Q: What does HSE06 hybrid DFT give for RbCsGeCl3Br (space group Amm2, #38)?
A: The ρ_calc is 3.250 g/cm3, the average nearest-neighbour interatomic distance is 2.915 Å, the lattice parameter along the a axis is 7.478 Å, the cell parameter along the b axis is 7.470 Å, the unit cell dimension c is 17.46 Å and the average bond length from Cs to its 9 closest atoms is 3.675 Å.

Q: What does r2SCAN meta-GGA give for Hf_Zr in Y-Zr-Co compound YZrCo2 (space group P4/mmm, #123) (substituted fraction x = 1/8)?
A: The DOS within ~0.4 eV of E_F is 0.472 states/eV per atom, the spin polarization near E_F is 35.67 %, the net magnetic moment of the simulation cell (spin only) is 10.9 μ_B and the largest local magnetic moment (spin contribution) is 1.339 μ_B.

Task: estimate the optPBE-vdW result for Rh9Co2Zn (space group P4/mmm).
Answer: DOS within ~0.4 eV of E_F 1.317 states/eV per atom, spin polarization near E_F -5.71 % and largest local magnetic moment (spin contribution) 1.805 μ_B

Task: estimate the HSE06 hybrid DFT result for the barium carbide (010) surface (space group C2/c, #15) (t_film = 7.1 Å) (remark: doubtful: the cells may differ in a second way, such as a distortion that only some of them made, so their differences needn't come from the stated change).
Answer: calculated min. direct gap 3.223 eV